First-principles data

CuAuBa$_2$As$_2$ (space group P-6m2, No. 187), (11-20)-oriented surface, 11.0 Å thick by HSE06 (remark: doubtful: it includes the strain energy of another functional's geometry) -> surface formation energy 0.7 J/m²
Si$_3$GeO$_8$ (space group P-4, No. 81) by HSE06 -> cell volume per atom 16 Å³/atom
Cu$_3$SrGe$_2$ (space group C2/m, No. 12), (110)-oriented surface, 11.6 Å thick by r2SCAN -> surface formation energy 1.1 J/m²
GeSi$_5$ (space group C222, No. 21), neutral Si vacancy defect (site 1 of 7), silicon-rich, 48 atoms/cell by PET-OMAD-S (machine-learned potential) -> energy of formation 3.1 eV
rock-salt ScS (space group Fm-3m, No. 225), B-for-S substitution, 1 in every 16 substituted by PBEsol (remark: doubtful) -> substitutional energy 2.4 eV
Au$_2$CaBaAs$_2$ (space group P-3m1, No. 164), neutral native Ba interstitial, pure-element reservoirs, 24-atom supercell by PBEsol (remark: doubtful: a label or description may not fit the structure that was computed) -> energy of formation 2.4 eV
Zr$_5$ScN$_6$ (space group C2/m, No. 12), (010)-oriented surface, 4.8 Å thick by r2SCAN+D3(BJ) -> surface formation energy 3.5 J/m²
LaY3As4 (space group Cmmm), neutral Y vacancy (site 1 of 2), 48-atom cell, from the pure elements by r2SCAN -> energy of formation 7.1 eV
Cu$_4$Ni$_2$Y (space group I4/mmm, No. 139), (101)-oriented surface, 11.3 Å thick by r2SCAN -> near-Fermi-level density of states (DOS, window half-width ≈ 0.2 eV) 0.554 states/eV per atom
Al$_5$Ni$_2$ (space group C2/c, No. 15) by PET-OMat-S (machine-learned potential) (remark: without LO-TO splitting) -> highest-frequency Γ mode without LO–TO splitting 415 cm^-1
Ir$_2$MnHf$_3$ (space group P4/mmm, No. 123), neutral B interstitial, 24-site supercell by WC -> near-Fermi-level density of states (DOS, window half-width ≈ 0.4 eV) 0.559 states/eV per atom
Cr$_2$Sr$_3$O$_8$ (space group R-3m, No. 166), neutral O vacancy defect (5-fold site), 26-site supercell by PBEsol -> near-Fermi-level density of states (DOS, window half-width ≈ 0.4 eV) 0.306 states/eV per atom, spin polarisation of the electronic states near the Fermi level 98.72 %, net spin magnetization integrated over the cell 6 μ_B, highest spin magnetic moment among all atomic sites 1.510 μ_B
SnFeRuZr (space group F-43m, No. 216) by PBEsol+DMFT -> highest long-lived on-site d-electron moment in the paramagnetic (PM) phase 0.175 μ_B, largest equal-time local magnetic moment of any d shell 1.719 μ_B, effective mass enhancement 1.461
Zn$_2$Fe (space group Cmcm, No. 63) by SevenNet-l3i5 (machine-learned potential) -> cell volume per atom 14 Å³/atom
AlCoIrTa (space group R3m, No. 160), neutral Co-on-Ir antisite defect, 32-site supercell by PBEsol -> average outward displacement of the defect's nearest neighbors -0.057 Å, displacement d$_{max}$ of the most displaced host atom 0.064 Å
SrPtAuAl5 (space group Imm2), (100) surface, 6.2 Å film by r2SCAN -> mean nearest-neighbor separation 2.597 Å, film thickness (nucleus to nucleus) 4.250 Å, minimum atomic pair distance r$_{min}$ 2.416 Å
Au4Al (space group I4/m), (101) surface, 11.6 Å film by HSE06 -> calculated band gap 0.0 eV; vs experimental value: bulk Au4Al (P213): band gap 0 eV (a metal, no gap)
Ir$_4$Sc$_5$Mg (space group P4/mmm, No. 123), (110)-oriented surface, 8.9 Å thick by LDA (remark: doubtful: it includes the strain energy of another functional's geometry) -> surface formation energy 2.0 J/m²
InCu$_4$Pd (space group F-43m, No. 216), neutral H interstitial, 24-site supercell by OFR2 -> near-Fermi-level density of states (DOS, window half-width ≈ 0.4 eV) 0.340 states/eV per atom
IrRu$_2$Si$_3$ (space group P4/mmm, No. 123), (101)-oriented surface, 5.6 Å thick by HSE06 (remark: doubtful: it includes the strain energy of another functional's geometry) -> surface formation energy 1.9 J/m²
TiNbCo6 (space group P-6m2), Sn substituting for Nb, 1 in 6 by optPBE-vdW (remark: doubtful: it includes the strain energy of another functional's geometry) -> substitutional energy 1.7 eV
AlInPd$_2$ (space group P4/mmm, No. 123) by r2SCAN -> formation enthalpy -0.7 eV per atom
Al$_4$GaP$_2$As$_3$ (space group Cm, No. 8), In-for-Al substitution (site 3 of 4), 1 in every 12 substituted by LDA (remark: doubtful: it includes the strain energy of another functional's geometry) -> substitutional energy 0.7 eV
BiHgBaK (space group F-43m, No. 216) by HSE06 -> cell volume per atom 38 Å³/atom
In$_2$Ti$_6$O (space group Fm-3m, No. 225), (111)-oriented surface, 4.8 Å thick by PBEsol+DMFT -> highest long-lived on-site d-electron moment in the paramagnetic (PM) phase 0.393 μ_B, largest equal-time local magnetic moment of any d shell 1.693 μ_B, effective mass enhancement 1.380
SbVS$_4$ (space group P2/m, No. 10) by r2SCAN+rVV10 (remark: doubtful: it includes the strain energy of another functional's geometry) -> formation enthalpy -0.6 eV per atom
GeSiO$_4$ (space group Cmmm, No. 65), Br-for-O substitution (next to 1 Ge and 2 Si), 1 in every 16 substituted by r2SCAN -> calculated widest gap in the density of states around E$_F$ 1.738 eV, calculated E$_{LUMO}$ − E$_{HOMO}$ 0.073 eV
Ba$_3$As$_2$O$_8$ (space group R-3m, No. 166), H-for-O substitution (2-fold site), 1 in every 16 substituted by PBEsol (remark: doubtful: differences from other cells or methods may come from unequal k-meshes, smearings or other settings) -> highest spin magnetic moment among all atomic sites 0.173 μ_B
MoN (space group P63/mmc) by LDA -> near-Fermi-level density of states (DOS, window half-width ≈ 0.4 eV) 0.452 states/eV per atom
NbRh (space group P21/m), (010) surface, 6.8 Å film by HSE03 (remark: doubtful: it includes the strain energy of another functional's geometry) -> surface formation energy 2.6 J/m²
Al$_4$Ni$_3$Pt (space group I4/mmm, No. 139) by LDA -> near-Fermi-level density of states (DOS, window half-width ≈ 0.4 eV) 0.416 states/eV per atom
NiCa$_6$As$_2$ (space group P-62m, No. 189) by PBEsol+DMFT -> highest long-lived on-site d-electron moment in the paramagnetic (PM) phase 0.022 μ_B, largest equal-time local magnetic moment of any d shell 0.882 μ_B